Calculated properties

[GGA-PBEsol] TaSb2 (C2/m, #12): density of states within about 0.4 eV of the Fermi energy = 0.204 states/eV per atom
[DFT-LDA] VWSi2C4 (P3m1), 2 + 2 superlattice: density of states within about 0.4 eV of the Fermi energy = 0.490 states/eV per atom